{"formula": "Mg3PAs", "sg": "Pmm2", "case": "neutral Mg vacancy (site 1 of 3), 30-atom cell, from the pure elements", "xc": "DFT (PBEsol)", "energy of formation [eV]": 2.49}
{"formula": "CdHgSe2", "sg": "R3m", "case": "neutral point defect Se_Hg, pure-element reservoirs, 28-atom supercell", "xc": "PET-MAD-S 1.6 (machine-learned potential)", "energy of formation [eV]": 1.87}
{"formula": "Ge2Si5", "sg": "R3m", "case": "neutral point defect v_Si (site 1 of 10), Ge-rich case, periodic cell with 42 atoms", "xc": "DFT (PBEsol)", "remark": "doubtful", "energy of formation [eV]": 2.58}
{"formula": "MgCdZn2Te4", "sg": "P-4m2", "case": "neutral point defect v_Mg, pure-element reservoirs, 32-atom supercell", "xc": "DFT (PBE)", "energy of formation [eV]": 3.38}
{"formula": "MoNbSe4", "sg": "P-6m2", "case": "neutral point defect Mo_Se (next to 3 Mo), pure-element reservoirs, 24-atom supercell", "xc": "PET-OMat-S (machine-learned potential)", "remark": "doubtful: it includes the strain energy of another functional's geometry", "energy of formation [eV]": 4.22}
{"formula": "K4SnTe4", "sg": "P-43m", "case": "neutral Sn vacancy, 36-atom cell, from the pure elements", "xc": "DFT (PBEsol)", "energy of formation [eV]": 3.48}
{"formula": "TiSnS3Se", "sg": "P3m1", "case": "neutral Se-on-Sn antisite, 24-atom cell, from the pure elements", "xc": "DFT (PBE)", "remark": "doubtful: it includes the strain energy of another functional's geometry", "energy of formation [eV]": 1.51}
{"formula": "CuO", "sg": "P42/mmc", "case": "neutral O interstitial, 32-atom cell, O-rich", "xc": "DFT (PBEsol)", "energy of formation [eV]": 1.73}
{"formula": "In5GaP4As2", "sg": "P1", "case": "neutral point defect v_As (next to 4 In), pure-element reservoirs, 24-atom supercell", "xc": "DFT (PBEsol)", "energy of formation [eV]": 2.24}
{"formula": "WPCl", "case": "neutral P-on-Cl antisite in a sheet, 36-atom cell, from the pure elements", "xc": "PET-OMat-S (machine-learned potential)", "energy of formation [eV]": 0.84}
{"formula": "GeSi3", "sg": "R3m", "case": "neutral point defect Si_Ge, Si-rich case, periodic cell with 28 atoms", "xc": "DFT (PBEsol)", "remark": "doubtful: it includes the strain energy of another functional's geometry", "energy of formation [eV]": 0.06}
{"formula": "Pb2ZrTiO6", "sg": "Pm", "case": "neutral O vacancy (next to 2 Ti), 30-atom cell, from the pure elements", "xc": "rSCAN", "remark": "doubtful: it includes the strain energy of another functional's geometry", "energy of formation [eV]": 5.07}
{"formula": "Li2HfF6", "sg": "P-31m", "case": "neutral point defect Hf_i, pure-element reservoirs, 27-atom supercell", "xc": "MACE-MPA-0 (machine-learned potential)", "energy of formation [eV]": 5.82}
{"formula": "HgZnS2", "sg": "Cm", "case": "neutral point defect v_S (site 4 of 6), pure-element reservoirs, 36-atom supercell", "xc": "SevenNet-0 (machine-learned potential)", "energy of formation [eV]": 1.51}
{"formula": "Li3Cu2O4", "sg": "C2/m", "case": "neutral N interstitial, 27-atom cell, from the pure elements", "xc": "MACE-MPA-0 (machine-learned potential)", "energy of formation [eV]": 2.93}
{"formula": "Li2IrIn", "sg": "F-43m", "case": "neutral point defect v_In, pure-element reservoirs, 32-atom supercell", "xc": "DFT (PBE)", "remark": "doubtful: it includes the strain energy of another functional's geometry", "energy of formation [eV]": 2.36}